Ba3Sr3SSe3Te2 (Cm) by DFT-PBEsol (remark: doubtful) -> effective mass of electrons 0.38 m_e
AlGaHgTe₂Se₂ (C2) by DFT-PBEsol (remark: doubtful) -> effective mass of electrons 0.13 m_e